Calculated properties

Task: estimate the optB88-vdW//rev-vdW-DF2 result for the elementary step BHI2* + * → BHI* + I* on Mo(321) (remark: the same calculation in rev-vdW-DF2 missed its lab check; no saddle, as the path falls straight to the products; further bonds break past the saddle).
Answer: energy of the proposed path's top above the adsorbed reactant 0.05 eV and energy of the proposed path's top relative to the gas-phase reactant -1.38 eV